{"formula": "Pt2NiAg", "sg": "P4/mmm", "case": "(110) surface, 5.8 Å film", "xc": "MACE-MPA-0 (machine-learned potential)", "surface energy [J/m2]": 1.57}